| formula | space group | method | remark | result |
|---|---|---|---|---|
| Mg2ZnN2 | C2/m | MACE-MPA-0 (machine-learned potential) | doubtful: it relaxed to a cell whose proportions differ from the given one's by over 8% | G_H 42.20 GPa; VRH Young's modulus 108.2 GPa; Poisson's ratio from the Hill-averaged bulk and shear moduli 0.282; longitudinal wave velocity of the polycrystalline aggregate 6.210 km s⁻¹; transverse sound velocity v_t of the polycrystalline aggregate 3.419 km s⁻¹; elastic-constant Debye temperature T_D 481.7 K |
| Ru₂Co₂NiAl₅ | R3̄m | SevenNet-l3i5 (machine-learned potential) | - | G_H 69.17 GPa; VRH Young's modulus 185.8 GPa; elastic stiffness coefficient c11 291.4 GPa; elastic stiffness coefficient c12 145.4 GPa; elastic stiffness coefficient c13 152.1 GPa; elastic stiffness coefficient c33 291.3 GPa |
| Sc₃In₂Se₆ | C2/m | SevenNet-0 (machine-learned potential) | - | G_H 15.25 GPa; VRH Young's modulus 39.01 GPa; Poisson's ratio from the Hill-averaged bulk and shear moduli 0.279; longitudinal wave velocity of the polycrystalline aggregate 3.254 km s⁻¹; transverse sound velocity v_t of the polycrystalline aggregate 1.800 km s⁻¹; elastic-constant Debye temperature T_D 199.3 K |
| Cd2Zn3S3Se2 | R3m | PET-MAD-S 1.6 (machine-learned potential) | - | G_H 23.13 GPa; VRH Young's modulus 61.61 GPa; elastic stiffness coefficient c11 94.57 GPa; elastic stiffness coefficient c12 42.52 GPa; elastic stiffness coefficient c13 39.78 GPa; elastic stiffness coefficient c33 117.9 GPa |
| Fr₄Zn₂Cd₂Sb₃As | Imm2 | PET-MAD-S 1.6 (machine-learned potential) | - | G_H 11.84 GPa; VRH Young's modulus 30.42 GPa; maximum phonon frequency at Γ (simulation cell) 190.7 1/cm; enthalpy of mixing ΔH_mix from the P6̄m2 end members Fr₂ZnCdAs₂ and Fr₂ZnCdSb₂ 20.90 meV per atom; Poisson's ratio from the Hill-averaged bulk and shear moduli 0.284; longitudinal wave velocity of the polycrystalline aggregate 2.550 km s⁻¹ |
| Pd₃PtO₂Cl₄ | C2/m | MACE-MPA-0 (machine-learned potential) | - | G_H 10.42 GPa; VRH Young's modulus 27.63 GPa; maximum phonon frequency at Γ (simulation cell) 371.5 1/cm; enthalpy of mixing ΔH_mix from the I41/amd end members Pd₂OCl₂ and Pt₂OCl₂ -0.916 meV per atom; Poisson's ratio from the Hill-averaged bulk and shear moduli 0.326; longitudinal wave velocity of the polycrystalline aggregate 2.792 km s⁻¹ |
| Mn₃Co₅ | Pmm2 | MACE-MPA-0 (machine-learned potential) | - | G_H 88.21 GPa; VRH Young's modulus 226.9 GPa; maximum phonon frequency at Γ (simulation cell) 215.9 1/cm; Poisson's ratio from the Hill-averaged bulk and shear moduli 0.286; longitudinal wave velocity of the polycrystalline aggregate 5.731 km s⁻¹; transverse sound velocity v_t of the polycrystalline aggregate 3.137 km s⁻¹ |
| Zn₃SSeTe | Imm2 | PET-OMat-S (machine-learned potential) | - | G_H 26.14 GPa; VRH Young's modulus 67.55 GPa; Poisson's ratio from the Hill-averaged bulk and shear moduli 0.292; longitudinal wave velocity of the polycrystalline aggregate 4.240 km s⁻¹; transverse sound velocity v_t of the polycrystalline aggregate 2.298 km s⁻¹; elastic-constant Debye temperature T_D 263.6 K |
| HfCrFeAl | F4̄3m | MACE-MPA-0 (machine-learned potential) | - | G_H 85.06 GPa; VRH Young's modulus 211.4 GPa; elastic stiffness coefficient c11 226.1 GPa; elastic stiffness coefficient c12 92.59 GPa; elastic stiffness coefficient c44 100.0 GPa; Poisson's ratio from the Hill-averaged bulk and shear moduli 0.243 |
| Ga₇P₂As₃Sb₂ | R3m | PBEsol | - | G_H 38.08 GPa; VRH Young's modulus 95.69 GPa; elastic stiffness coefficient c11 120.1 GPa; elastic stiffness coefficient c12 42.30 GPa; elastic stiffness coefficient c13 32.25 GPa |
| aluminium telluride | R3̄ | PBEsol | - | G_H 23.67 GPa; VRH Young's modulus 59.38 GPa; elastic stiffness coefficient c11 84.53 GPa; elastic stiffness coefficient c12 30.60 GPa; elastic stiffness coefficient c13 18.07 GPa; elastic stiffness coefficient c33 65.87 GPa |
| Ga₂AlN₂P | Imm2 | PBEsol | - | G_H 78.42 GPa; VRH Young's modulus 198.1 GPa; Poisson's ratio from the Hill-averaged bulk and shear moduli 0.263; Vickers hardness predicted by an empirical model 11.84 GPa; longitudinal wave velocity of the polycrystalline aggregate 7.317 km s⁻¹; transverse sound velocity v_t of the polycrystalline aggregate 4.147 km s⁻¹ |
| Zr₂ZnN | R3̄m | PET-OMat-S (machine-learned potential) | - | G_H 71.36 GPa; VRH Young's modulus 178.0 GPa; elastic stiffness coefficient c11 249.3 GPa; elastic stiffness coefficient c12 70.11 GPa; elastic stiffness coefficient c13 67.37 GPa; elastic stiffness coefficient c33 166.3 GPa |
| K₄SrCd₃Bi₄ | I4̄2m | PBEsol | - | G_H 10.02 GPa; VRH Young's modulus 25.67 GPa; maximum phonon frequency at Γ (simulation cell) 150.6 1/cm; enthalpy of mixing ΔH_mix from the P4/nmm end members KSrBi and KCdBi -4.836 meV per atom; Poisson's ratio from the Hill-averaged bulk and shear moduli 0.281; longitudinal wave velocity of the polycrystalline aggregate 2.436 km s⁻¹ |
| CsSnTe2S | P-1 | PBEsol | - | G_H 5.96 GPa; VRH Young's modulus 15.55 GPa; Poisson's ratio from the Hill-averaged bulk and shear moduli 0.304 |
| W7Mo5 | C2/m | PET-OMat-S (machine-learned potential) | - | G_H 132.6 GPa; VRH Young's modulus 342.8 GPa; Poisson's ratio from the Hill-averaged bulk and shear moduli 0.292; longitudinal wave velocity of the polycrystalline aggregate 5.440 km s⁻¹; transverse sound velocity v_t of the polycrystalline aggregate 2.947 km s⁻¹; elastic-constant Debye temperature T_D 388.5 K |